O vacancy holding one H in amorphous Sn-Zn oxide (Sn:Zn = 2:1), n = 6 electron-trap sites, E$_{F}$ = E$_{CBM}$ | HSE06 (relaxed in HSE06) (remark: a learned potential made the glass; not checked against measurements) | percentage of sites favoring the +1 charge state energetically 100 %
O vacancy holding one H in amorphous In-W oxide (In:W = 5:1), n = 12 electron-trap sites, E$_{F}$ = E$_{CBM}$ | r²SCAN (remark: a learned potential made the glass; not checked against measurements; single trapped electrons weren't searched, and may be lower in hybrids) | percentage of sites favoring the +1 charge state energetically 100 %
an O vacancy holding one H in amorphous In-Ta oxide (In:Ta = 5:1), 6 sampled sites that can trap electrons, Fermi level at the conduction band minimum | HSE (remark: a learned potential made the glass; not checked against measurements; single trapped electrons weren't searched, and may be lower in hybrids) | percentage of sites favoring the +1 charge state energetically 100 %
interstitial hydrogen in amorphous indium scandium oxide (In:Sc = 5:1), n = 12 electron-trap sites, E$_{F}$ = E$_{CBM}$ | HSE (remark: a learned potential made the glass; not checked against measurements) | percentage of sites favoring the +1 charge state energetically 100 %
V_O containing one H in amorphous In_1Ga_1Mg_1O_x, n = 12 electron-trap sites, E$_{F}$ = E$_{CBM}$ | HSE (remark: a learned potential made the glass; not checked against measurements) | percentage of sites favoring the +1 charge state energetically 83 % | percentage of sites favoring the -1 charge state energetically 17 %